DFT results

Compound  Symmetry  System  Method  Result
Cu  #225  interstitial N-N pair, 108-site supercell, 3.71 Å apart, sharing 1 host neighbour, each N beside 6 Cu  r²SCAN  change in the relaxation volume on pairing 0.1 Å³; largest displacement of a host atom 0.19 Å; Bader charge of N -1.21 e; shortest N-Cu distance 1.86 Å
Al  Fm-3m  Ti-O pair (Ti on Al's site and interstitial O), 108-site supercell, 3.48 Å apart, sharing 2 host neighbours, O beside 4 Al  r²SCAN  change in the relaxation volume on pairing 0.8 Å³; largest displacement of a host atom 0.20 Å; Bader charge of Ti 0.90 e; shortest Ti-Al distance 2.76 Å; displacement of Ti off the lattice site 0.08 Å; Bader charge of O -1.86 e